First-principles data

Task: estimate the GGA-PBEsol result for a two-dimensional structure of indium(II) sulfide (uniaxially strained in-plane by +1.5%, normal to a shortest lattice vector, remaining dimensions unchanged).
Answer: elastic strain energy 0.965 meV per atom and in-plane uniaxial stress (+ tensile, − compressive) 0.928 N/m

Task: estimate the GFN1-xTB (tight binding) result for W4Se7Te (Cm) (-0.8% uniaxial deformation along [010]).
Answer: elastic strain energy 0.718 meV per atom and uniaxial normal stress (compression negative) -1.519 GPa

Q: What does PET-OMat-S+D3(BJ) (machine-learned potential) give for AuI (P42/ncm) (+3% biaxial strain in the (001) plane)?
A: The elastic strain energy is 2.915 meV per atom and the average in-plane stress (tensile positive) is 0.427 GPa.

Q: What does MACE-MPA-0+D3(BJ) (machine-learned potential) give for Mg3Zn2O5 (R-3m) (+1.5% uniaxial deformation along [0001])?
A: The elastic strain energy is 1.832 meV per atom and the uniaxial normal stress (compression negative) is 4.122 GPa.